DFT-r2SCAN gives monoclinic francium thallium iodide (Fr2Tl3I5) [C2/m, no. 12] an electron band mass of 0.92 m0.